Calculated properties

When the reaction O-Ti(OiPr)3* + H2O → O-Ti(OH)(OiPr)2* + iPrOH (co-reactant's ligand exchange; following O-H* + Ti(OiPr)4 → O-Ti(OiPr)3* + iPrOH; the grafted Ti is bonded to two O of the surface) on monoclinic ZrO2(-111) hydroxylated to 4.5 bridging OH/nm² (1.33 nm² supercell) is calculated with HSE06-D3(BJ)//r²SCAN+rVV10, the lowest unoccupied orbital energy of the slab on the vacuum scale after the step, once any gaseous product has left is -1.56 eV.

When an In vacancy near the heterointerface of In0.5Ga0.5As grown pseudomorphically on InP(001) (0.8 Å deep in InP from interface 1, site coordinated by 2 As and 2 P) is calculated with TASK (remark: one site in one model; a broken-symmetry spin state; the same calculation in HSE06 missed its lab check), the Hubbard U of the defect level, U_eff, with q = -2 as the middle charge state is 0.44 eV.

We ran rev-vdW-DF2 on the reaction Ni(CH2CHCH2)2(g) + H2(g) → Ni(s) + 2 CH3CHCH2(g) (remark: this method missed its lab check, putting depositions too far uphill) and found that its electronic energy change of the reaction, ΔE is -1.65 eV, its reaction free energy ΔG(T = 200 °C, pi = 1 bar for each gas) is -1.72 eV, its reaction free energy ΔG(T = 300 °C, pi = 1 bar for each gas) is -1.77 eV and its reaction free energy ΔG(T = 400 °C, pi = 1 bar for each gas) is -1.82 eV.

We ran hybrid DFT (HSE06) on a defect pair of a W substitutional on Hf and a N substitutional on O in ordered Hf0.5Zr0.5O2 in #7 (polar orthorhombic phase, Hf and Zr in alternate (001) planes, charge 0, spin 1/2, on the O site with 2 Hf and 1 Zr at a mean 2.11 Å, about C1 symmetry, nucleus: Hf with 7 O at 2.02 to 2.31 Å, 3.77 Å from the atom with the most spin) (remark: hardly checked against measurements for such a metal; the isotropic part lacks core polarization) and found that its principal component of A(¹⁷⁷Hf) with the smallest absolute value is 2.38 MHz, its intermediate-magnitude principal value of the ¹⁷⁷Hf hyperfine tensor is 2.67 MHz and its ¹⁷⁷Hf A-tensor eigenvalue of largest magnitude is 4.60 MHz.

When Mg_4 cluster on monolayer MoSe2 (lowest-energy isomer identified, without surface reaction) is calculated with HSE06+D3(BJ)//r²SCAN+rVV10 (remark: the same calculation in r2SCAN+rVV10 missed its lab check; a larger cell may hold a lower, longer shape), the cluster binding energy per atom vs. separated adatoms on the surface (positive = bound) is 0.40 eV, the binding energy per atom relative to free atoms (positive = bound) is 0.90 eV and the fragmentation energy into adsorbed clusters of 2 and 2 atoms is 0.81 eV.

We ran PBE0-D3(BJ)//ωB97X-D3(BJ) on the gas-phase dissociative ionization e⁻ + W(CO)5(thf) → W(CO)5⁺ + THF + 2 e⁻ (thf: tetrahydrofuran) (remark: not checked against measurements) and found that its 0 K thermochemical limit for the reaction is 9.61 eV.

When an O atom (neighbours Ga at 1.85 Å (which has 3 O), Zn at 2.00 Å (4 O), Zn at 2.03 Å (4 O), In at 2.34 Å (6 O); 2.34 Å from the defect) at an O vacancy with one H 3.3 Å away (charge 0; as H on metal; the missing O was bonded to 1 Ga and 3 Zn; the metals nearest to the vacant site are Ga at 1.7 Å, In at 1.9 Å, Zn at 2.2 Å, Ga at 3.3 Å and In at 3.8 Å) in amorphous In-Ga-Zn oxide (In:Ga:Zn = 3:2:1) is calculated with LAK on r²SCAN geometries (remark: a learned potential made the glass; this form is never the stable one in HSE06), the s-orbital spin population in the atom's PAW sphere is 0.006 electrons and the np↑ − np↓ within the atomic PAW sphere is 0.083 electrons.

When interstitial H near the interface of amorphous SiO2 on monolayer MoS2 (0.4 Å into the monolayer MoS2 from interface 1, bonded to 1 O at charge +1, bonded to 1 S at charge -1) is calculated with HSE06+D3(BJ) (remark: one site in one model; its depth differs with its charge; this method missed its lab check), the (+1/0) charge transition level above the VBM of monolayer MoS2 is 1.55 eV, the ε(+1/0) below the CBM of monolayer MoS2 is 0.57 eV, the thermodynamic transition level ε(+1/0) relative to the valence band maximum of amorphous SiO2 is 4.24 eV and the EC − Et (+1/0, a-SiO2) is 3.23 eV.

We ran r²SCAN ΔSCF on HSE06 geometries on an O atom (bonded to 3 Hf at 2.06 to 2.14 Å; 1.9 Å from the defect's centre; 6.9 Å into the amorphous HfO2 from the interface) at an O vacancy (charge +2; 6.6 Å into the amorphous HfO2 from the interface) in a stack of HfO2/Si(001) stack (remark: atoms' shifts narrowly missed their lab check; one small model of the interface; not converged with the cell's size) and found that its O 1s binding energy shift with respect to the same atom without the defect is 0.77 eV.

We ran DLPNO-CCSD(T)/CBS//B3LYP-D4 plus ωB97M-V/SMD solvation on Ge–O bond cleavage in Ge(OH)3-OSiH3 (a cluster model of SiGe oxide) by aqueous OH⁻ (etchant 1 mol dm⁻³, 1 additional explicit solvent water, associative mechanism) (remark: this method missed its lab check; with so few waters the separated reactants lie too high, so the etchant seems too reactive) and found that its ΔG of the reactant complex vs. separated reactants (25 °C) is -32.3 kJ mol⁻¹, its ΔG(separated reactants → TS1) for Ge-O formation with 2 H transfers at 25 °C is 9.8 kJ mol⁻¹, its G(adduct intermediate) − G(separated reactants) at 25 °C is -45.8 kJ mol⁻¹, its ΔG‡(TS2) with respect to the separated reactants for Ge–O bond scission at 25 °C is -18.7 kJ mol⁻¹ and its relative free energy of the product complex (PC) at 25 °C, with the sum of the isolated reactants set to zero is -34.5 kJ mol⁻¹.

We ran r²SCAN+rVV10//rev-vdW-DF2 on an adlayer of IrCp on Ir(100) (1.86 nm² cell) (remark: not checked against measurements) and found that its average formation energy per adsorbed species at 0.5 per square nanometre, referred to solid iridium and the gases CH4 and H2 is 4.27 eV, its average formation energy per adsorbed species at 1.1 per square nanometre, referred to solid iridium and the gases CH4 and H2 is 4.34 eV, its average formation energy per adsorbed species at 1.6 per square nanometre, referred to solid iridium and the gases CH4 and H2 is 4.40 eV, its average formation energy per adsorbed species at 2.1 per square nanometre, referred to solid iridium and the gases CH4 and H2 is 4.43 eV, its average formation energy per adsorbed species at 2.7 per square nanometre, referred to solid iridium and the gases CH4 and H2 is 4.49 eV and its average formation energy per adsorbed species at 3.2 per square nanometre, referred to solid iridium and the gases CH4 and H2 is 4.74 eV.

We ran optB86b-vdW on a PtSSe (Se-Pt-S from the bottom) on PtS2 bilayer midway between AbC AcB and AbC BaC stacking (bottom-up stacking notation, uppercase anions, strained into a commensurate 1×1 cell) (remark: not checked against measurements; sensitive to the choice of valence shells) and found that its ΔE vs. AbC AcB stacking is 31.50 meV per unit cell and its van der Waals gap (distance between facing atomic planes) is 3.019 Å.

We ran DD-PBE0 on r²SCAN geometries on an extra Rh atom in amorphous MgAl2O4 (charge 0, mean over cells) (remark: not checked against measurements; a learned potential made the glass; a lower path may be missing) and found that its migration barrier over 10 Å from the lowest-energy site is 2.20 eV.

When the band of the Si-O stretch of OH bonded to Hf and Si (one mode per cell) at the reacting site before the step O-H* + O-HfI3* → (O)2HfI2* + HI (earlier: HfI4 binds at O-H and loses I as HI) on a-SiO2 with 4.1 surface OH sites per nm² (cell area 1.5 nm²) is calculated with DFT-PBEsol (remark: not checked against measurements; one small patch, and a learned potential made the glass; rough, from few k-points), the IR band intensity per simulation cell (sum over both field directions parallel to the surface) is 230 km/mol.

When an In atom (bonded to 5 O; 2.50 Å from the defect) at an O vacancy with one H 6.0 Å away (charge -1; as H on metal; the missing O was bonded to 1 In and 2 Ga; the metals nearest to the vacant site are In at 2.0 Å, Zn at 2.3 Å, Ga at 2.5 Å, Ga at 3.0 Å and In at 3.1 Å) in amorphous In-Ga-Zn-O (In:Ga:Zn = 2:3:1) is calculated with LAK on r²SCAN geometries (remark: such values missed their lab check, which had only other elements; a learned potential made the glass; it may ionize in a larger cell; metals trap two of the electrons, and in HSE06 such forms are almost never as stable as charge +1), the ¹¹⁵In quadrupolar coupling constant C_Q is 141 MHz.

We ran harmonic transition-state theory on RPBE//rev-vdW-DF2 on the elementary step cyclo[CH2CH2CH2CHCH]* → cyclo[CH2CH2CHCHCH]* + H* on the Hf/N-terminated HfN(100) surface and found that its base-10 logarithm of the forward reaction rate constant in s⁻¹ at 200 °C is 4.6, its base-10 logarithm of the forward reaction rate constant in s⁻¹ at 300 °C is 6.1, its base-10 logarithm of the forward reaction rate constant in s⁻¹ at 400 °C is 7.1, its log10 of the reverse reaction rate per site in s⁻¹ at unit coverages and 300 °C is 4.2 and its log10 of the reactive sticking coefficient at 300 °C is -10.2.

When a rocksalt MgO/BeO (001) superlattice (2 and 1 cation planes in turn, stress-free, space group Cm) is calculated with DD-PBE0 on r²SCAN+rVV10 geometries (remark: not checked against measurements; the rock-salt cell is probably only metastable; functionals give different forms of the rock-salt cell), the calculated energy band gap is 7.61 eV.

We ran DFT-PBEsol on a single Y adatom on the Rh(111) surface and found that its adatom–Rh bond length (shortest) at the most stable site is 2.58 Å, its Δz from the clean surface's topmost atom, at the most stable binding site is 2.05 Å, its Bader charge in the most favourable adsorption site is 1.39 e, its size of the adatom's Hirshfeld spin moment at its lowest-energy binding site is 0.00 μB and its energy in the hcp hollow less that in the fcc hollow is -0.153 eV.

When CH3C(CH)O on η2-CuAl(001) with mixed Al/Cu termination (cell axes ordered b < c < a) is calculated with optB88-vdW//rev-vdW-DF2 (remark: the same calculation in rev-vdW-DF2 missed its lab check), the ΔEf (vs. CH4(g), H2O(g), H2(g)) is 1.42 eV.

We ran r²SCAN+rVV10 on a bilayer of WSiGeN4 (N-Si-N-W-N-Ge-N from the bottom) on WSiGeN4 (N-Ge-N-W-N-Si-N from the bottom) in AbBcBbA BcCaCcB stacking (sites lettered from the bottom, anions in capitals) (remark: not checked against measurements) and found that its van der Waals gap (distance between facing atomic planes) is 2.998 Å, its electrostatic potential step Δφ across the slab (vacuum above minus below) is 157.6 mV, its interlayer shear mode of rigid layers is 15.2 cm^-1, its rigid-layer LBM frequency is 26.3 cm^-1, its electrostatic potential offset Δφ of the upper layer relative to the lower (averaged over atomic positions) is 153.5 mV and its interlayer electron transfer (bottom to top) is -3.21 ×10¹² cm⁻².

We ran TASK on r²SCAN geometries on Si-doped rutile GeO2 (P42/mnm) with 4.17% of the Ge sites substituted (1.5×10²¹ cm⁻³) (periodically doped with neutral impurities, r2SCAN cell parameters from before doping, excluding SOC) (remark: the same calculation in HSE06 missed its lab check) and found that its calculated Eg(doped) − Eg(undoped), taken between host-like band edges is 0.003 eV.

When interfacial Ru in the Ir(111)/Ta-TaN(0001) coincidence interface (Ta-terminated TaN, WC structure type) (one solute per 1.02 nm² of interface, lattice-matched at 16:13 surface cells with a 13.9° twist, mismatch strain of 2.7% and 2.7% taken up by TaN) is calculated with DFT (r2SCAN) (remark: not checked against measurements; an idealized interface, with no sites tried inside the TaN), the E_seg,min (from a bulk Ir substitutional site, negative if bound) is 0.05 eV.

We ran optB88-vdW//rev-vdW-DF2 on Si3H8* → SiH3SiH2* + SiH3* on CH2CHCH2-precovered (3.4 nm⁻²) Co/Si-terminated CoSi(100) (surface cell area 1.17 nm²) (remark: the same calculation in rev-vdW-DF2 missed its lab check on clean surfaces' barriers; the layer rearranges into a higher form than its reference, and a lower one may exist; it may split as it lands; the barrier may be far too high, as the path may not begin at the reactant's lowest pose; a lower path, on which other bonds change too, may exist) and found that its forward barrier Ea,fwd, referenced to the adsorbed reactant is 2.42 eV.

When the reaction Ni(tmeda)Cl2* → Ni(CH3N(CH2)CH2CH2N(CH3)CH3)Cl2* + H* on Al-terminated Ni2Al3(10-11) (tmeda: tetramethylethylenediamine) is calculated with harmonic transition-state theory on RPBE//rev-vdW-DF2 (remark: may be bound too weakly, as this method favours another spin; it probably has a faster way to split), the base-10 logarithm of the forward reaction rate constant in s⁻¹ at 200 °C is -1.3, the base-10 logarithm of the forward reaction rate constant in s⁻¹ at 300 °C is 1.2, the base-10 logarithm of the forward reaction rate constant in s⁻¹ at 400 °C is 2.9, the log10 of the reverse reaction rate per site in s⁻¹ at unit coverages and 300 °C is -1.4 and the log10 of the reactive sticking coefficient at 300 °C is 0.0.

When the Mg vacancy in magnesium oxide (total magnetization (μB): 3 for q = +1, 2 for q = 0) is calculated with hybrid DFT (HSE06), the mass-weighted atomic displacement between the relaxed +1 and 0 charge states is 1.32 amu^½ Å and the ΔR_max between charge states +1 and 0 is 0.12 Å.

We ran ωB97X-D3(BJ) on the protonolysis reaction SiCl(OH)3(g) + H2O(g) → Si(OH)4(g) + HCl(g) and found that its S(TS) − S(separated reactants) at 298 K and 1 bar on the singlet spin surface is -164.9 J/(mol K) and its ZPE(TS) − ΣZPE(isolated reactants) for the singlet path is 14.6 kJ mol⁻¹.

We ran hybrid DFT (HSE06) on a Sc substitutional on Y in C-type yttria (Y site in a shell of 6 O, mean radius 2.28 Å, charge states 0 and -1 with net moments of 0 μB and 1 μB respectively) and found that its mass-weighted atomic displacement between the relaxed 0 and -1 charge states is 2.82 amu^½ Å and its ΔR_max between charge states 0 and -1 is 0.13 Å.

We ran PBEsol on r²SCAN+rVV10 geometries on a freestanding (111)-oriented monoclinic ZrO2 (P21/c) thin film with a thickness of 6 cation layers (without passivation, 1 Ge_Zr per 49 Å² cell, dopants in the slab's central layers) (remark: not checked against measurements) and found that its ΔE_sol(Ge) (rutile GeO2 in, monoclinic ZrO2 out) is 1.035 eV per Ge and its magnitude of the dopant-induced change in the vacuum potential step across the slab is 0.19 eV.

We ran DFT (r2SCAN) on CdTe (F-43m) with P replacing 6.25% of the Te atoms (9.0×10²⁰ cm⁻³) (neutral dopant superlattice, r2SCAN+rVV10 cell parameters of the undoped host) (remark: not checked against measurements) and found that its spin–orbit coupling (SOC) contribution to the depth of EF below the valence band top for the pure host with rigid bands at the same hole density is 0.146 eV.

We ran hybrid DFT (HSE06) on F on C's site next to interstitial F in 4H-SiC in P63mc (on the quasi-cubic site of C, net spin 0 μB at charge +2 and 1 μB at charge +1) (remark: such values missed their lab check) and found that its PL FWHM (0 K, electron capture, initial charge +2) is 0.28 eV and its PL FWHM (0 K, hole capture, initial charge +1) is 0.29 eV.

We ran LAK with a full core hole on r²SCAN geometries on an O atom (of a hydroxyl; neighbours Ga at 1.90 Å (which has 4 O), Zn at 2.07 Å (5 O); H at 0.978 Å; 0.98 Å from the defect) at interstitial H (charge +1; as a hydroxyl; nearest metals Ga at 2.4 Å, Zn at 2.6 Å, Zn at 2.8 Å, Ga at 2.8 Å and In at 3.0 Å) in amorphous In-Ga-Zn-O (In:Ga:Zn = 1:1:2) (broadened by 1 eV, energy scale aligned to the experimental peak of ZnO) (remark: such values missed their lab check; a learned potential made the glass) and found that its O K-edge absorption threshold (taken at a cross-section of 0.25 Mb) is 534.10 eV, its center of gravity of the O K-edge absorption from 528 to 548 eV is 539.06 eV and its O K-edge NEXAFS peak energy (sole peak) is 537.0 eV.

When an F atom (in F5W; bonded to W; one of 3 alike) of reacted WF6 (split into F5W (on Al and O) and F (on Al)) on pristine surface of amorphous Al2O3 (adsorbed at an areal density of 0.90/nm²) is calculated with PBEsol ΔSCF on r²SCAN+rVV10 geometries (remark: not checked against measurements; one small patch, and a learned potential made the glass; other products may be lower; less sure, as electrons probably drifted into a level that the hole pulls down), the F 1s binding energy minus that of F bonded to W in gaseous WF6 is -1.44 eV.